Simulation summary

Ca3HfTiO7 (space group I4mm), at 12 GPa
functional: DD-PBE0
calculated band gap: 3.73 eV

fct CoPt, +3.38% [100]/[001] shear strain
functional: r²SCAN+SOC
calculated band gap: 0.00 eV
lab value: unstrained CoPt (phase not stated): band gap = 0 eV (metallic, no gap)

Cs2CuTlF6 (space group Fm-3m)
functional: HSE06 hybrid DFT
calculated band gap: 1.45 eV

FrInCu2S2 (space group C2/m)
functional: HSE06 hybrid DFT
calculated band gap: 0.79 eV